DFT results

1. NaLi2Se8S in Imm2: MACE-MPA-0 (machine-learned potential) (remark: doubtful: it relaxed to a cell whose proportions differ from the given one's by over 8%) highest zone-centre vibration of the computed cell 309.0 cm⁻¹, energy of mixing from NaLi2Se9 and NaLi2S9 in the Imm2 structure 11.19 meV/atom
2. Te₂SbAsI₂ in Pm: rVV10 highest zone-centre vibration of the computed cell 182.6 cm⁻¹, energy of mixing from TeAsI and TeSbI in the P21/m structure 5.641 meV/atom
3. GaTe in Cm: PET-OMAD-S+D3(BJ) (machine-learned potential) highest zone-centre vibration of the computed cell 287.9 cm⁻¹
4. BaSrAsBr in R3m: PBEsol highest zone-centre vibration of the computed cell 153.0 cm⁻¹
5. Zn₂Hg₂SeS₂Te in Pm: PBEsol highest zone-centre vibration of the computed cell 288.2 cm⁻¹
6. Ta4Nb4NiPd3 in I4mm: r2SCAN (remark: doubtful: the k-mesh, or the interpolation on it, may be too coarse) highest zone-centre vibration of the computed cell 254.1 cm⁻¹
7. Cu2InGaSe4 in I-42m: PBEsol highest zone-centre vibration of the computed cell 249.1 cm⁻¹
8. NbIr₂Pt intermetallic in P4/mmm: MACE-MPA-0 (machine-learned potential) highest zone-centre vibration of the computed cell 191.5 cm⁻¹, energy of mixing from NbIr3 and NbPt3 in the Pm-3m structure -7.247 meV/atom
9. Si₅GeS₁₂ in C2: r2SCAN highest zone-centre vibration of the computed cell 599.5 cm⁻¹, energy of mixing from GeS2 and SiS2 in the Fdd2 structure -1.647 meV/atom
10. CuHg₂GaTe₃S in Cm: r2SCAN highest zone-centre vibration of the computed cell 286.7 cm⁻¹, energy of mixing from CuHg2GaTe4 and CuHg2GaS4 in the I-42m structure 19.92 meV/atom
11. A15 Mo₃Al: PET-OMat-S (machine-learned potential) highest zone-centre vibration of the computed cell 340.9 cm⁻¹
12. NaSr2AcTe3Se in Pm: HSE06 highest zone-centre vibration of the computed cell 156.5 cm⁻¹, energy of mixing from NaSr2AcTe4 and NaSr2AcSe4 in the P2/m structure 4.959 meV/atom